CaRhCoP$_2$ [I$\bar{4}$m2, No. 119] was studied in PBEsol+SOC, where its magnetic moment equals 0.17 μB per atom.

NaCaCdInBr$_6$ [R3, No. 146] was studied in LDA, where its calculated band gap equals 2.11 eV.

Within HSEsol, 3R-TaS$_2$ (biaxially strained by +2% in the (0001) plane, cell otherwise fixed) is found to have a mean density of states in a window of roughly ±0.2 eV centred on E$_F$ of 0.654 states/eV per atom and an average band velocity magnitude at E$_F$ of 3.130 10⁵ m/s.

Within DD-r2SCANH, SiAsS [P-1] (+2.4% uniaxial strain along [100], other dimensions held) is found to have a calculated minimum direct band gap of 2.967 eV.

ordered Hf$_{0.5}$Zr$_{0.5}$Sb$_{0.5}$P$_{0.5}$ [R3m, No. 160] was studied in PET-OMat-S (machine-learned potential), where its shear modulus (VRH average) equals 62.29 GPa, its Hill-averaged Young's modulus equals 157.6 GPa, its elastic tensor component C$_{11}$ equals 174.5 GPa, its elastic tensor component C$_{12}$ equals 63.85 GPa, its elastic tensor component C$_{13}$ equals 90.50 GPa and its elastic tensor component C$_{33}$ equals 171.1 GPa.

Within r2SCAN+D3(BJ)+SOC, In$_6$NP$_4$As [R3, No. 146] is found to have a V/N of 23.7 Å³/atom.

Al$_3$PAs$_2$ [P3m1, No. 156] (-1% axial strain in the [1$\bar{1}$00] direction) was studied in DSH, where its calculated band gap equals 2.10 eV.

Within HSE06, InGaSe2 [Pmn21] is found to have a calculated band gap of 1.32 eV.

OsBiSb [Pmn2$_1$, No. 31] was studied in LDA (remark: doubtful: it includes the strain energy of another functional's geometry), where its heat of formation equals 0.19 eV atom⁻¹.

MgZn2Hg2Te5 [Imm2] was studied in MACE-MPA-0 (machine-learned potential), where its shear modulus (VRH average) equals 15.34 GPa, its Hill-averaged Young's modulus equals 40.52 GPa, its polycrystalline Poisson's ratio ν (Hill average) equals 0.321, its isotropic aggregate V$_P$ equals 3.140 km s⁻¹, its aggregate shear-wave velocity V$_S$ equals 1.613 km s⁻¹ and its Debye temperature derived from elastic moduli equals 166.6 K.

Within AM05, ordered InGa$_{0.5}$Al$_{0.5}$O$_3$ [P$\bar{6}$m2, No. 187] (under an applied pressure of 10 GPa) is found to have a calculated minimum direct band gap of 2.509 eV.

ordered HfS$_{1.25}$Te$_{0.75}$ [Pm, No. 6] (ε = +1.6% along [100], all other strain components zero) was studied in r2SCAN+D3(BJ), where its wavenumber of the lowest-lying optical phonon at the Brillouin zone centre (negative if imaginary) equals 16.20 cm-1.

C$_2$BrNO [P$\bar{1}$, No. 2] was studied in WC (remark: doubtful: it includes the strain energy of another functional's geometry), where its heat of formation equals 0.04 eV atom⁻¹.

Nb$_4$CuAgAl$_6$ [C2/m, No. 12] was studied in PBEsol, where its V/N equals 15.8 Å³/atom.

InGeS3 [P-31m] was studied in HSE06+D3(BJ), where its heat of formation equals -0.64 eV atom⁻¹.

Within PET-OMat-S (machine-learned potential), Ta3TiRh4 [I4/mmm] is found to have a shear modulus (VRH average) of 60.62 GPa, a Hill-averaged Young's modulus of 166.4 GPa, an elastic tensor component C$_{11}$ of 306.7 GPa, an elastic tensor component C$_{12}$ of 148.1 GPa, an elastic tensor component C$_{13}$ of 182.7 GPa and an elastic tensor component C$_{33}$ of 326.2 GPa.